Computed values

RPBE on r²SCAN geometries predicts that La substituting for Si in orthorhombic TiSi (titanium monosilicide) in Pnma, #62 (remark: not checked against measurements) has a solution energy of La relative to bulk La and bulk Si of 4.94 eV.